DFT results

DFT (r2SCAN) gives a (100)-oriented surface of LaScTiIr$_2$ [I$\bar{4}$m2] (6.4 Å film) a surface energy γ of 1.5 J/m^2.
DFT (r2SCAN) predicts that a (110)-oriented surface of Pd$_8$Zn$_2$Sb [C2/m] (11.6 Å film) has a surface energy γ of 1.5 J/m^2.
hybrid DFT (HSE06) gives the (0001) surface of Pt3Sn [P63/mmc] (9.2 Å film) (remark: doubtful: it includes the strain energy of another functional's geometry) a surface energy γ of 1.2 J/m^2.
MACE-MPA-0 (machine-learned potential) predicts that a (10$\bar{1}$0)-oriented surface of ordered HfAs$_{0.5}$P$_{0.5}$ [R$\bar{3}$m] (6.4 Å film) has a surface energy γ of 1.3 J/m^2.
hybrid DFT (HSE06) gives a (110)-oriented surface of Ti$_4$NbRu$_5$ [P4/mmm] (4.3 Å film) (remark: doubtful: it includes the strain energy of another functional's geometry) a surface energy γ of 2.6 J/m^2.
hybrid DFT (HSE06) gives a (010)-oriented surface of Ga$_2$AlBAs$_4$ [Cm] (3.8 Å film) a surface energy γ of 0.5 J/m^2.
MACE-MPA-0 (machine-learned potential) predicts that the (101) surface of Ti2Ge [I4/mcm] (15.6 Å film) has a surface energy γ of 1.7 J/m^2.
SevenNet-l3i5 (machine-learned potential) predicts that a (110)-oriented surface of GdPtSi [I4$_1$md] (11.6 Å film) has a surface energy γ of 1.2 J/m^2.
DFT (r2SCAN) gives the (100) surface of SrAgTeF [P4/nmm] (10.7 Å film) a surface energy γ of 0.6 J/m^2.
DFT-PBEsol gives a (10$\bar{1}$0)-oriented surface of Y$_3$Rh$_2$Au$_3$ [P$\bar{6}$2m] (12.3 Å film) a surface energy γ of 1.6 J/m^2.
DFT (LDA) gives the (010) surface of Bi4S5Se [C2/m] (4.0 Å film) (remark: doubtful: it includes the strain energy of another functional's geometry) a surface energy γ of 0.3 J/m^2.
PET-OMat-S (machine-learned potential) gives the (110) surface of Zr2Ti2CrN5 [I4mm] (6.6 Å film) (remark: not the ground state) a surface energy γ of 1.0 J/m^2.
DFT-PBEsol gives the (100) surface of PdAgF4 [C2/m] (7.1 Å film) a surface energy γ of 0.1 J/m^2.
DFT-PBEsol gives a (010)-oriented surface of Ca$_2$PtAu [P2$_1$/m] (8.8 Å film) a surface energy γ of 0.9 J/m^2.
SevenNet-l3i5 (machine-learned potential) predicts that a (010)-oriented surface of ordered GeS$_{0.5}$Te$_{0.5}$ [P2$_1$/m] (10.0 Å film) has a surface energy γ of 0.2 J/m^2.
DFT-PBEsol gives a (100)-oriented surface of Cs$_2$CuAuCl$_6$ [I4/mmm] (10.7 Å film) a surface energy γ of 0.1 J/m^2.